Calculated properties

crystal, space group, theory, result
Mg2Au3Al2, C2/m, r2SCAN meta-GGA, average Bader volume per Mg atom 5.8 Å³; average Bader volume per Au atom 32.2 Å³; average Bader volume per Al atom 9.2 Å³
NiPt4Zn3, #139, r2SCAN meta-GGA, average Bader volume per Ni atom 10.2 Å³; average Bader volume per Pt atom 17.8 Å³; average Bader volume per Zn atom 10.0 Å³
Au2NiPtSn6, #14, r2SCAN meta-GGA, average Bader volume per Ni atom 15.0 Å³; average Bader volume per Pt atom 24.2 Å³; average Bader volume per Au atom 24.8 Å³; average Bader volume per Sn atom 22.3 Å³
BiPtZn, #216, r2SCAN meta-GGA, average Bader volume per Pt atom 24.4 Å³; average Bader volume per Zn atom 15.1 Å³; average Bader volume per Bi atom 24.7 Å³
Br8K2RbSb, #2, r²SCAN+rVV10, average Bader volume per Rb atom 32.0 Å³; average Bader volume per K atom 22.4 Å³; average Bader volume per Sb atom 16.1 Å³; average Bader volume per Br atom 39.5 Å³
As4K2SnZn3, #8, r²SCAN+rVV10, average Bader volume per K atom 21.4 Å³; average Bader volume per Zn atom 16.3 Å³; average Bader volume per Sn atom 24.0 Å³; average Bader volume per As atom 32.5 Å³
Bi12LaRh4, #204, r²SCAN+rVV10, average Bader volume per La atom 25.6 Å³; average Bader volume per Rh atom 20.3 Å³; average Bader volume per Bi atom 29.6 Å³
AsI7Tl4, #12, r²SCAN+rVV10, average Bader volume per Tl atom 34.4 Å³; average Bader volume per As atom 17.9 Å³; average Bader volume per I atom 45.1 Å³
LuAsSe, Pnma, r2SCAN meta-GGA, average Bader volume per Lu atom 14.1 Å³; average Bader volume per As atom 22.5 Å³; average Bader volume per Se atom 27.1 Å³
Cu2GaInSe4, #121, r2SCAN meta-GGA, average Bader volume per Cu atom 15.4 Å³; average Bader volume per In atom 21.0 Å³; average Bader volume per Ga atom 15.1 Å³; average Bader volume per Se atom 29.5 Å³
C9H10ClNO3, #9, r²SCAN+rVV10, average Bader volume per C atom 9.2 Å³; average Bader volume per H atom 4.7 Å³; average Bader volume per O atom 15.7 Å³; average Bader volume per N atom 15.8 Å³; average Bader volume per Cl atom 27.6 Å³
Fe2O24P6Ti3W, #1, r²SCAN+U, average Bader volume per Fe atom 11.3 Å³; average Bader volume per Ti atom 7.2 Å³; average Bader volume per W atom 13.1 Å³; average Bader volume per P atom 2.8 Å³; average Bader volume per O atom 15.4 Å³
CF2NaO3Yb, #62, r2SCAN meta-GGA, average Bader volume per Na atom 8.2 Å³; average Bader volume per Yb atom 11.7 Å³; average Bader volume per C atom 3.3 Å³; average Bader volume per O atom 15.4 Å³; average Bader volume per F atom 14.1 Å³
Ag2Mg8Sn, #44, r2SCAN meta-GGA, average Bader volume per Mg atom 9.1 Å³; average Bader volume per Ag atom 52.8 Å³; average Bader volume per Sn atom 54.6 Å³
Au6GaIn2, #164, r2SCAN meta-GGA, average Bader volume per Au atom 22.9 Å³; average Bader volume per In atom 19.2 Å³; average Bader volume per Ga atom 14.7 Å³
NaO6Rb3Se2, #164, r2SCAN meta-GGA, average Bader volume per Rb atom 25.9 Å³; average Bader volume per Na atom 8.9 Å³; average Bader volume per Se atom 20.5 Å³; average Bader volume per O atom 17.4 Å³
C8H9BCuF6N4, #125, r²SCAN+rVV10, average Bader volume per Cu atom 8.8 Å³; average Bader volume per B atom 1.0 Å³; average Bader volume per C atom 9.9 Å³; average Bader volume per N atom 12.2 Å³; average Bader volume per H atom 4.9 Å³; average Bader volume per F atom 16.9 Å³
EuF7RbZr, #63, r2SCAN meta-GGA, average Bader volume per Rb atom 28.0 Å³; average Bader volume per Eu atom 18.5 Å³; average Bader volume per Zr atom 9.6 Å³; average Bader volume per F atom 16.5 Å³
FeMn13O22Si2, #164, r²SCAN+U, average Bader volume per Mn atom 9.6 Å³; average Bader volume per Fe atom 8.5 Å³; average Bader volume per Si atom 2.8 Å³; average Bader volume per O atom 13.1 Å³
AlNNb3, #63, r2SCAN meta-GGA, average Bader volume per Nb atom 16.0 Å³; average Bader volume per Al atom 15.3 Å³; average Bader volume per N atom 10.2 Å³
BaLaGaO4, P21/m, r2SCAN meta-GGA, average Bader volume per Ba atom 25.6 Å³; average Bader volume per La atom 18.6 Å³; average Bader volume per Ga atom 8.7 Å³; average Bader volume per O atom 16.6 Å³
Cs3Ag2I7, I4/mmm, r²SCAN+rVV10, average Bader volume per Cs atom 39.9 Å³; average Bader volume per Ag atom 18.7 Å³; average Bader volume per I atom 47.1 Å³
Br4GdLa3O4, #99, r2SCAN meta-GGA, average Bader volume per La atom 19.6 Å³; average Bader volume per Gd atom 16.4 Å³; average Bader volume per O atom 12.9 Å³; average Bader volume per Br atom 34.2 Å³
Ba2CuGa6Rh, #166, r2SCAN meta-GGA, average Bader volume per Ba atom 27.7 Å³; average Bader volume per Rh atom 21.8 Å³; average Bader volume per Cu atom 18.9 Å³; average Bader volume per Ga atom 20.6 Å³